## SiO2 (amorphous, dried, strained and exposed Si, free OH: 1.4/nm²), C atom (in C2H4O; bonded to 3 H and C) of reacted MeCHO (inserted into a surface Si-O bond), areal coverage of 0.69 per square nanometer
r2SCAN ΔSCF on r2SCAN+rVV10 geometries results
remark: not checked against measurements; one small patch, and a learned potential made the glass; the surface is metastable, as it has a lower form; other products may be lower
core-level C 1s binding-energy shift (relative to C bonded to 3 H and C in gaseous MeCHO): -1.05 eV
initial-state part of the C 1s shift (relative to C bonded to 3 H and C in gaseous MeCHO): -0.13 eV
final-state (screening) part of the C 1s shift (relative to C bonded to 3 H and C in gaseous MeCHO): -0.92 eV

## Ru(0001), with a full layer of H in fcc hollows, C atom (bonded to 3 H and N; one of 8 alike) of intact adsorbed Hf(NMe2)4, coverage 0.99 per nm²
PBEsol ΔSCF on r2SCAN+rVV10 geometries results
remark: not checked against measurements; partly dissociated, with a bond stretched by over 18%; a bond of the surface opens
ΔBE(C 1s) vs. C bonded to 3 H and N in Hf(NMe2)4(g) after adding Φ of the adsorbate-free surface: -0.53 eV

## pristine molybdenum (110) substrate, C atom (in CO; bonded to O, and to 3 Mo of the surface) of the adsorbed product of the step Mo(CO)6 → Mo(CO)5* + CO*, areal coverage of 0.89 per square nanometer
PBEsol ΔSCF on r2SCAN+rVV10 geometries results
remark: not checked against measurements; the product may have lower forms
C 1s core-level shift (work function of the adsorbate-free surface added) with respect to C bound to O and Mo in gaseous molybdenum hexacarbonyl: -3.93 eV

## hydroxylated monoclinic HfO2(-111), with 2.3 terminal OH and 2.3 bridging OH per nm², C atom (in C3H7Cl2Si; bonded to 2 H and 2 C) of reacted Si(nPr)Cl3 (split into C3H7Cl2Si (on Hf and O) and Cl (on Hf)), coverage 0.76 per nm²
HSE06 ΔSCF on r2SCAN+rVV10 geometries results
remark: not checked against measurements; other products may be lower
core-level C 1s binding-energy shift (relative to C bonded to 2 H and 2 C in gaseous Si(nPr)Cl3): -1.48 eV

## alpha-Al2O3 [R-3c], C on O's site next to Si on Al's site, charge -1, atom: C with 1 Si at 1.72 Å and 3 Al at 1.86 to 1.93 Å, part of the defect
HSE06 ΔSCF on r2SCAN geometries results
remark: such values missed their lab check
C 1s binding energy minus that of carbon substituting for aluminum in charge state +1: -13.33 eV

## clean Si(100)-p(2×2) with buckled dimers, C atom (bonded to H and 2 C, and to Si of the surface; one of 2 alike) of intact adsorbed MgCp2, areal coverage of 0.85 per square nanometer
PBEsol ΔSCF on r2SCAN+rVV10 geometries results
remark: not checked against measurements; partly dissociated, with a bond stretched by over 18%
C 1s core-level shift (CLS) referenced to the C atom with H, 2 C and Mg neighbors in an isolated MgCp2 molecule: -0.19 eV